We ran r2SCAN+rVV10 on a surface O atom (bonded to Si, and to Ru of the adsorbate; accepting an H bond from O; 0.5 Å below the adsorbate-free surface's top heavy atom) beside the adsorbed product of the step O-Ru(EtCp)* + O3 → O-Ru(EtCpO3)* (earlier: Ru(EtCp)(dmpd) binds at O-H and loses dmpd as Hdmpd; dmpd = 2,4-dimethylpentadienyl) on α-cristobalite SiO2(101) with 4.9 single silanols per nm² (coverage 0.61 per nm²) (remark: the product may have lower forms) and found that its bond length O-Si is 1.60 Å, its bond length O-Ru (to the adsorbate) is 2.03 Å and its hydrogen-bond length from H to its acceptor (accepted from O) is 2.09 Å.